Computed values

| Crystal | Symmetry | System | Functional | Remark | Result |
|---|---|---|---|---|---|
| GaN | - | vacancy–Ge defect pair (V_N–Ge_Ga), charge +1, spin 1/2, about C3v symmetry, nucleus: N with 4 Ga at 1.94 to 1.96 Å, 4.56 Å from the atom with the most spin, mean of 6 alike | PBEsol on HSE06 geometries | - | isotropic ¹⁴N hyperfine coupling a 1.24 MHz; axial ¹⁴N hyperfine coupling b (A∥ = a + 2b) 0.23 MHz; quadrupole coupling eQVzz/h of ¹⁴N -0.06 MHz; net spin on the atom (in its Voronoi cell) 0.005 electrons |
| HfSiO4 | I41/amd, #141 | Si–F defect pair (Si_Hf–F_O), charge 0, spin 1/2, about C1 symmetry, nucleus: Hf with 8 O at 2.05 to 2.30 Å, 3.17 Å from the atom with the most spin | r2SCAN on HSE06 geometries | the isotropic part lacks core polarization | isotropic ¹⁷⁷Hf hyperfine coupling a 2.06 MHz; axial ¹⁷⁷Hf hyperfine coupling b (A∥ = a + 2b) 0.17 MHz |
| InAs:Ga (F-43m, N_Ga = 5.6×10²⁰ cm⁻³, 3.12% of In sites) | - | ordered doping with neutral centers, lattice parameters constrained to undoped r2SCAN+rVV10 values, excluding spin-orbit coupling | r²SCAN | not checked against measurements | number of free carriers per dopant in the host's bands 0.00 |
| Nb | Im-3m, #229 | interstitial H paired with interstitial N, 108-atom host supercell | r²SCAN | not checked against measurements; the interaction reaches far, so further shells and periodic images may matter; only an order of magnitude, with no vibrational entropy | log10 of the equilibrium pairing constant (the pairs' concentration over the product of the lone atoms', all per host atom, in dilute solution at 100 °C) 1.4; log10 of the equilibrium pairing constant (the pairs' concentration over the product of the lone atoms', all per host atom, in dilute solution at 400 °C) 1.1 |
| wurtzite BeO | - | Li incorporated on the Be sublattice (Li_Be), N↑ − N↓ equivalent to 1 μB at q = 0 and 0 μB at q = -1 | r²SCAN | this method missed its lab check | transition level above valence band (0/-1) 0.35 eV; transition level below conduction band (0/-1) 8.20 eV |
| amorphous In-Zn-O with In:Zn = 1:5 | - | Zn atom (bonded to 4 O; 3.86 Å from the defect) at an O vacancy holding one H (charge +1; as H on metal; the missing O was bonded to 4 Zn; nearest metals Zn at 1.9 Å, Zn at 1.9 Å, Zn at 2.1 Å, Zn at 2.6 Å and Zn at 3.2 Å) | LAK on r2SCAN geometries | such values missed their lab check; a learned potential made the glass | quadrupole coupling C_Q of ⁶⁷Zn -24.9 MHz |
| the aqueous cleavage of the Ge-O bond of GeF3-OSi(OH)3 (a cluster model of a silicate of Ge) by water | - | 3 further explicit waters, in pure water, an alternative to the lowest path found, associative path | ωB97M-V/SMD//B3LYP-D4 | this method missed its lab check | Gibbs energy barrier at 25 °C (largest rise from the reactants or any minimum reached first) 51.3 kJ/mol |
| a-HfO2 functionalized with OH at 6.7 groups/nm² | - | O atom (in a molecule with no bond to the surface; bonded to C; one of 6 alike) of intact adsorbed Mo(CO)6, at a coverage of 0.84/nm² | PBEsol ΔSCF on r2SCAN+rVV10 geometries | not checked against measurements; one small patch, and a learned potential made the glass | core-level O 1s binding-energy shift (relative to O bonded to C in gaseous hexacarbonylmolybdenum) -1.09 eV |
| amorphous In-Ga-O with In:Ga = 1:1 | - | H atom (neighbours In at 1.83 Å (which has 4 O), In at 2.01 Å (5 O); nearest O at 2.33 and 2.46 Å) at an O vacancy holding one H (charge -1; as H on metal; the missing O was bonded to 3 In and 1 Ga; nearest metals Ga at 1.7 Å, In at 2.0 Å, In at 2.4 Å, In at 2.7 Å and In at 2.9 Å) | HSE06 on r2SCAN geometries | such values missed their lab check, which had only other elements; a learned potential made the glass; the structure isn't a minimum in HSE06; it may ionize in a larger cell; metals trap two of the electrons, and in HSE06 such forms are almost never as stable as charge +1 | quadrupole coupling C_Q of ²H 0.047 MHz; field-gradient asymmetry η 0.53 |
| m-ZrO2 | - | Si–Ge defect pair (Si_Zr–Ge_Zr), q = +1, S = 1/2, approximately C1 symmetry | PBEsol on HSE06 geometries | - | net spin on all the Ge atoms 0.00 electrons; net spin on all the O atoms 1.01 electrons; net spin on all the Si atoms 0.00 electrons; net spin on all the Zr atoms -0.01 electrons |
| clean (111) surface of platinum | - | O atom (in CO; bonded to C) of reacted Mo(CO)6 (split into C5MoO5 (on Pt) and CO (on Pt)), at a coverage of 0.94/nm² | r2SCAN ΔSCF on r2SCAN+rVV10 geometries | not checked against measurements; other products may be lower | core-level O 1s binding-energy shift (relative to O bonded to C in gaseous hexacarbonylmolybdenum, after adding the adsorbate-free surface's work function) -1.44 eV; initial-state part of the O 1s shift (relative to O bonded to C in gaseous hexacarbonylmolybdenum, after adding the adsorbate-free surface's work function) 0.62 eV; final-state (screening) part of the O 1s shift (relative to O bonded to C in gaseous hexacarbonylmolybdenum, after adding the adsorbate-free surface's work function) -2.06 eV |
| Ge | Fd-3m, #227 | Sb_Ge at the 90° Shockley partial, Burgers vector 1/6⟨112⟩, line along ⟨110⟩, glide plane (111), core structure: glide set, with the single-period reconstruction, one defect per 16.1 Å of line | r²SCAN | this method missed its lab check in Si | binding energy to the dislocation (positive if they attract, Fermi level at mid-gap, charge -1 at the core and +1 in the bulk) 0.40 eV; binding energy to the dislocation (positive if they attract, charge +1) 0.22 eV |
| Ir(CH2CHCH2)3 + O → Ir(CH2CHCH2)2(CH2CHCH) + OH reaction with all species adsorbed on Ir(100) | - | - | harmonic transition-state theory on optB88-vdW//rev-vdW-DF2 | the same calculation in rev-vdW-DF2 missed its lab check on barriers; a lower path, on which other bonds change too, may exist | log10 of the forward rate constant in s⁻¹ (200 °C, per site at unit coverages) 9.9; log10 of the forward rate constant in s⁻¹ (300 °C, per site at unit coverages) 10.4; log10 of the forward rate constant in s⁻¹ (400 °C, per site at unit coverages) 10.8; log10 of the backward rate constant in s⁻¹ (300 °C, per site at unit coverages) -20.9 |
| N_O defect near the interface between amorphous Al2O3 and the amorphous InGa3Zn2O8 beneath it | - | 2.5 Å from interface 1 in a-InGa3Zn2O8, coordinated by 2 Ga and 2 Zn | HSE | one site in one model | net spin moment (charge state +2) 1 μB; length of the N atom's shortest bond, to O (charge state +2) 1.302 Å; intrinsic atomic orbital (IAO) charge of the N atom (charge state +2) -0.40 e; largest Hirshfeld spin of one atom, on O (charge state +2) 0.45 μB |
| 2H-MoS2 | P63/mmc | C on S's site next to Re on Mo's site, 2H polytype, at the measured lattice, charge -1 | r²SCAN | such values missed their lab check, which had only other elements | initial-state Mo 3d binding-energy shift from the perfect crystal (mean over 2 atoms 2.4 Å from the defect's centre) -0.61 eV; initial-state S 2p binding-energy shift from the perfect crystal (one atom 2.4 Å from the defect's centre) -0.38 eV; initial-state S 2p binding-energy shift from the perfect crystal (mean over 2 atoms 2.6 Å from the defect's centre) -0.29 eV; initial-state S 2p binding-energy shift from the perfect crystal (mean over 2 atoms 3.2 Å from the defect's centre) -0.27 eV; initial-state Mo 3d binding-energy shift from the perfect crystal (mean over 2 atoms 3.3 Å from the defect's centre) -0.30 eV; initial-state S 2p binding-energy shift from the perfect crystal (mean over 2 atoms 3.4 Å from the defect's centre) -0.49 eV |
| amorphous Ga-Zn-O with Ga:Zn = 1:1 | - | O atom (bonded to 1 Ga and 3 Zn; 3.65 Å from the defect) at an O vacancy with one H 2.2 Å away (charge -1; as H on metal; the missing O was bonded to 1 Ga and 3 Zn; the metals nearest to the vacant site are Zn at 1.5 Å, Zn at 1.9 Å, Zn at 2.1 Å, Ga at 2.3 Å and Ga at 3.4 Å) | HSE06 on r2SCAN geometries | such values missed their lab check; a learned potential made the glass; the structure isn't a minimum in HSE06; metals trap two of the electrons | quadrupole coupling C_Q of ¹⁷O 3.15 MHz |
| F on N's site near the interface of SiO2 on the polar faces of GaN | - | 3.2 Å into the GaN from interface 1, the Ga face, (0001), of GaN against SiO2 | HSE | one site in one model; a metastable level; its depth differs with its charge; this method missed its lab check | transition level above valence band of GaN (+2/+1) 2.72 eV; transition level above valence band of GaN (+1/0) 2.32 eV |
| bare (0001) β-Si3N4 | - | C atom (bonded to 2 H, C and Ga; one of 2 alike) of intact adsorbed GaEt3, at a coverage of 0.67/nm² | PBEsol ΔSCF on r2SCAN+rVV10 geometries | its lab check passed, but had no case like this; the surface is metastable, as it has a lower form; partly dissociated, with a bond stretched by over 18%; at best metastable, as a reacted form is lower | core-level C 1s binding energy (from the vacuum level of the adsorbate-free surface, calibrated to one measured line) 289.94 eV |
| amorphous phase of In-Ga-Zn-O with 1:1:4 cation stoichiometry | - | In atom (bonded to 6 O; 2.86 Å from the defect) at interstitial H (charge +1; as a hydroxyl; nearest metals Zn at 2.3 Å, Ga at 2.6 Å, Ga at 2.7 Å, In at 2.9 Å and Zn at 2.9 Å) | HSE06 on r2SCAN geometries | such values missed their lab check, which had only other elements; a learned potential made the glass | quadrupole coupling C_Q of ¹¹⁵In 73 MHz |
| H-covered InN(000-1) | - | reaction In(CH3)3(g) + H* → In(CH3)2* + CH4(g) (exchange with a surface group; the molecule's C atom bonds to the surface group's H atom, and the rest of the molecule stays on the surface) at a surface N atom, H on three top atoms in four, 1.30 nm² cell | r2SCAN+rVV10 | not checked against measurements | activation barrier (from the adsorbed state) 1.43 eV; transition-state energy (relative to the separated reactants) -0.41 eV; reverse barrier (from the adsorbed products) 0.56 eV |
| clean InAs(111)B-2×2 | - | reaction In(CH3)3(g) → In(CH3)2* + CH3* (dissociative adsorption) at two atoms of one trimer (bare As and bare As), 1.92 nm² cell | rev-vdW-DF2//r2SCAN+rVV10 | not checked against measurements; other bonds change too | reaction energy (from the separated reactants to the product) -0.37 eV |
| amorphous phase of In-Ga-Zn-O with 3:1:1 cation stoichiometry | - | O atom (bonded to 4 In; 2.64 Å from the defect) at an O vacancy (charge +2; the missing O was bonded to 3 In and 1 Zn; nearest metals In at 2.5 Å, In at 2.6 Å, Zn at 2.7 Å, In at 2.9 Å and In at 3.4 Å) | LAK on r2SCAN geometries | such values missed their lab check; a learned potential made the glass | quadrupole coupling C_Q of ¹⁷O -1.09 MHz |
| tellurantimony (Sb2Te3) | - | Li incorporated on the Sb sublattice (Li_Sb) | r2SCAN+rVV10 with HSE06 band edges + a hydrogenic model with r2SCAN's band mass | an unsure finite-size correction; spin-orbit coupling matters here, and is left out; this method missed its lab check | transition level above valence band (0/-1) 0.00 eV; transition level below conduction band (0/-1) 0.43 eV; transition level above valence band (-1/-2) 0.00 eV; transition level below conduction band (-1/-2) 0.43 eV |
| gas-phase reaction of Ta((CH3)3CN)(N(CH3)2)3 with Si2H6 to form the addition product Ta(SiH3NC(CH3)3)(N(CH3)2)3(SiH3) | - | - | r2SCAN-D4//ωB97X-D3(BJ) | not checked against measurements; a lower saddle may exist | activation enthalpy at 298 K (from separated reactants, singlet path) 115.8 kJ/mol |